Computed values

Sn3Si5 (I-42m); PET-OMAD-S (machine-learned potential); highest zone-centre vibration of the computed cell 320.5 cm⁻¹
PbSnBa2S4 (P21); DFT-PBE; formation energy -1.33 eV per atom
ZnS (Cmc21), As on the S site, 6.25% As doping, -1% biaxial strain in the (10-10) plane; DFT-PBE; net spin moment of the cell 0.922 μB; largest spin moment on one atom 0.212 μB
Hf2Al4C5 (C2/m), N on the C site (next to 5 Al), 1 in every 15 substituted; BLYP; density of states within about 0.4 eV of the Fermi level 0.083 states/eV per atom
(001)-oriented CoIrSi2 surface (P21), film thickness 13.7 Å; MACE-MPA-0+D3(BJ) (machine-learned potential); surface energy 2.57 J/m²
γ-InSe, 2D form, 2-layer-thick film; HSE06@PBE; ionization potential 6.01 eV
ordered Mg0.5Zn0.5Se (P3m1); PET-OMAD-S (machine-learned potential); bulk modulus 53 GPa
NbMoB4 (P6/mmm); DFT-PBEsol; density of states within about 0.4 eV of the Fermi level 0.383 states/eV per atom
CdPSe3 (R-3), sheet, 1 layer; rev-vdW-DF2; mean distance to the nearest neighbour 2.340 Å; height between the outermost atoms 3.584 Å; lattice constant a 6.556 Å
FeBi2LaO6 (R3), Ge on the Bi site (6-fold site), 1 in every 6 substituted; DFT-PBEsol; net spin moment of the cell 14 μB; largest spin moment on one atom 3.674 μB
ordered SnAs0.75P0.25 (Pm-3m), Te on the P site, 1 in every 4 substituted; r2SCAN+SOC; density of states within about 0.4 eV of the Fermi level 0.347 states/eV per atom
WNb3S5Te3 (Cm); PBE+D3(BJ); density 6.669 g/cm³; mean distance to the nearest neighbour 2.518 Å; lattice constant a 26.09 Å; lattice constant b 3.323 Å; lattice constant c 5.832 Å; β of the conventional cell 97.95 °
(010)-oriented NiCoGe2 surface (Pmc21), film thickness 5.9 Å; DFT-PBE; density of states within about 0.2 eV of the Fermi level 0.479 states/eV per atom
SnSb2Se2Te2 (R3m), sheet, 1 layer; PBE+D3(BJ); cleavage energy 0.50 J/m²
InAs, (10-10)-oriented film, ca. 8 Å thick, outermost arsenic exchanged for antimony; HSE06@PBE; electron affinity 3.78 eV
NbMoS2Se2 (P3m1), under -0.8% of biaxial strain in the (0001) plane; DFT (LDA); density of states within about 0.4 eV of the Fermi level 0.394 states/eV per atom